Computed values

| Crystal | Symmetry | Case | Functional | Result |
|---|---|---|---|---|
| stannite-type Cu2ZnGeSe4 | - | ε_biax = +1.5% in the (110) plane | PET-OMat-S (machine-learned potential) | ΔE vs. the undeformed cell 3.566 meV/atom; average of the two in-plane principal stresses (tension taken as positive) 1.661 GPa |
| Ag4CuNiSn2 | Pm | under uniaxial strain of +0.5% in the [100] direction | PET-OMat-S (machine-learned potential) | ΔE vs. the undeformed cell 0.049 meV/atom; uniaxial stress σ (positive in tension) 0.168 GPa |
| BaSrHfS4 | Cmmm | ε_biax = -0.5% in the (001) plane | r2SCAN+SOC | ΔE vs. the undeformed cell 0.468 meV/atom; average of the two in-plane principal stresses (tension taken as positive) -0.565 GPa |
| BaLa2Ir | R-3m | ε_biax = +0.5% in the (0001) plane | PET-OMat-S (machine-learned potential) | ΔE vs. the undeformed cell 0.351 meV/atom; average of the two in-plane principal stresses (tension taken as positive) 0.274 GPa |
| Sr2IrRhZn4 | Amm2 | shear strain of +1.12% between the [001] and [100] directions | PET-MAD-S 1.6 (machine-learned potential) | ΔE vs. the undeformed cell 0.166 meV/atom; σ_shear 0.234 GPa |
| B-Ta2O5 | - | ε_biax = +1% in the (001) plane | DFT-PBEsol | ΔE vs. the undeformed cell 1.667 meV/atom; average of the two in-plane principal stresses (tension taken as positive) 2.705 GPa |
| CoRh3Bi4P4 | P1 | -1% biaxial strain in the (100) plane | DFT-r2SCAN | ΔE vs. the undeformed cell 3.271 meV/atom; average of the two in-plane principal stresses (tension taken as positive) -2.653 GPa |
| ordered Ga0.4Al0.6P | Cm | under uniaxial strain of +1.5% in the [100] direction | rSCAN | ΔE vs. the undeformed cell 2.202 meV/atom; uniaxial stress σ (positive in tension) 2.355 GPa |
| TaP | I41md | -3% biaxial strain in the (100) plane | SCAN | ΔE vs. the undeformed cell 32.34 meV/atom; average of the two in-plane principal stresses (tension taken as positive) -11.18 GPa |
| ordered Mg0.25Cd0.75O | Pmmm | ε_biax = +1.5% in the (001) plane | DFT-r2SCAN | ΔE vs. the undeformed cell 3.858 meV/atom; average of the two in-plane principal stresses (tension taken as positive) 3.476 GPa |
| TaMoRh8 | Cmmm | ε_biax = +2% in the (001) plane | PET-OMat-S (machine-learned potential) | ΔE vs. the undeformed cell 11.71 meV/atom; average of the two in-plane principal stresses (tension taken as positive) 6.143 GPa |
| cassiterite (SnO2) | - | under uniaxial strain of -0.8% in the [110] direction | PET-MAD-S 1.6 (machine-learned potential) | ΔE vs. the undeformed cell 0.884 meV/atom; uniaxial stress σ (positive in tension) -2.937 GPa |